Calculations on the band of the bend of OH bonded to two Zn (the higher in wavenumber of 2 such; one mode per cell) at the reacting site after the step O-H* + SiH3(NiPr2) → O-SiH3* + HNiPr2 on amorphous InGaZnO4 surface with 6.9 OH groups per nm² (1.2 nm² per periodic cell) with rev-vdW-DF2 (remark: such values missed their lab check in r2SCAN+rVV10; one small patch, and a learned potential made the glass; the product may have lower forms) yield a band position (harmonic approximation) of 876 cm^-1.
Calculations on Re incorporated on the Al sublattice (Re(Al)) in α-Al2O3 (net magnetization 0 μB (q = +4), 1 μB (q = +3)) with DD-r²SCAN (remark: an unsure charge correction; the carrier changes its orbital on the way; such barriers missed their lab check, and real ones can be far lower) yield a classical hole capture barrier at charge +3 from the configuration coordinate diagram of 0.00 eV and an activation barrier for capture of a hole at charge +3, Marcus model of 0.00 eV.
With r2SCAN meta-GGA, we obtain for Be diffusing by the vacancy mechanism in TiSi (#62) (on the Si site, paired with a V_Si, axes b < c < a) (remark: this method missed its lab check) an activation energy of diffusion at a fixed vacancy concentration of 2.90 eV.
Calculations on an O atom (bonded to 4 In; 2.56 Å from the defect) at an O vacancy with one H 2.8 Å away (charge -1; as H on metal; the missing O was bonded to 4 In; the metals nearest to the vacant site are In at 1.8 Å, In at 2.1 Å, In at 2.1 Å, In at 2.6 Å and In at 3.7 Å) in amorphous In2O3 with LAK on r²SCAN geometries (remark: such values missed their lab check; a learned potential made the glass; it may ionize in a larger cell; metals trap two of the electrons, and in HSE06 such forms are almost never as stable as charge +1) yield a ¹⁷O C_Q of -3.18 MHz.
With rev-vdW-DF2, we obtain for an ordered monolayer of the phosphonic acid C12H11O3P (R-PO(OH)2 → RPO3H* + ½ H2, R = biphenyl-4-yl) on Al(111) (clean surface) (areal density 4.15 nm⁻², 2-molecule supercell) (remark: this kind of calculation missed its lab check; such changes were mostly too negative; a thicker slab binds a little more weakly; a proton has passed between the heads, so the equation gives their average form) a work function change upon coating of -1.79 eV.
With HISS, we obtain for a Ga monovacancy (V(Ga)) in GaP (net magnetization 2 μB (q = -1), 1 μB (q = -2)) (remark: the carrier changes its orbital on the way; from an extrapolated curve; such barriers missed their lab check, and real ones can be far lower) a classical electron capture barrier at charge -1 from the configuration coordinate diagram of 0.88 eV.
Calculations on the Ti-vacancy pair (Ti(Zr)–V(O)) in monoclinic ZrO2 (#14) (charge +1, spin 1/2, on the O site with 3 Zr at a mean 2.09 Å, about C1 symmetry, nucleus: O with 2 Zr at 2.00 to 2.12 Å and 1 Ti at 2.11 Å, 2.11 Å from the atom with the most spin) with DD-PBE0 on HSE06 geometries yield an isotropic ¹⁷O hyperfine constant A_iso of 3.52 MHz, an anisotropic ¹⁷O hyperfine coupling constant b (A∥ = a + 2b) of -2.16 MHz and an atomic spin population (Voronoi partitioning) of 0.016 electrons.
With transition-state theory on r²SCAN+rVV10, we obtain for an isolated Al adatom on the bare InAs(110) surface (remark: this method missed its lab check on barriers; a lower site may have been missed; the adatom is metastable, as it's lower once it enters or rearranges the surface) a rate constant k_hop(25 °C) per path, easiest direction of 5.6e+06 s⁻¹, a rate constant k_hop(100 °C) per path, easiest direction of 8.8e+07 s⁻¹, a rate constant k_hop(250 °C) per path, easiest direction of 2.1e+09 s⁻¹ and a rate constant k_hop(400 °C) per path, easiest direction of 1.2e+10 s⁻¹.